Within MEAM (force field), Pt (space group Im-3m) is found to have an energy relative to the fcc structure of 275.8 meV/atom.